cubic NbNiSi (niobium nickel silicide) in F-43m, no. 216, iron on the niobium site, site fraction 1/8 / PBEsol (remark: doubtful) / density of states within about 0.4 eV of the Fermi energy: 0.727 states/eV per atom / spin polarisation in the vicinity of the Fermi level: -17.53 %
hexagonal ordered W0.25Mo0.75N in P-6m2, no. 187, neutral molybdenum antisite on the tungsten site, supercell size: 32 atoms / RPBE / density of states within about 0.4 eV of the Fermi energy: 0.431 states/eV per atom
YTi2Si2 in P-3m1 / r2SCAN / density of states within about 0.4 eV of the Fermi energy: 0.492 states/eV per atom / spin polarisation in the vicinity of the Fermi level: 6.44 % / maximum local spin moment: 0.775 μ_B
infinite-layer CaCuO2, indium on the copper site, site fraction 1/8 / r²SCAN+SOC / density of states within about 0.4 eV of the Fermi energy: 0.150 states/eV per atom